Calculated properties

We ran HSE06 on Pb3S2Te in C2/m, monoclinic (C2/m order) and found that its average volume per atom is 29 Å3/atom.
When TaCo in Pm-3m, cubic is calculated with HSE06 (remark: not the ground state), the average volume per atom is 15 Å3/atom.
When Ti2PtSe6 in C2/m, monoclinic is calculated with r²SCAN+D3(BJ), the average volume per atom is 22 Å3/atom.
When FeIr3Ga2 in P4/mmm, tetragonal (+2% biaxial strain in the (110) plane) is calculated with SevenNet-0 (machine-learned potential), the average volume per atom is 14 Å3/atom.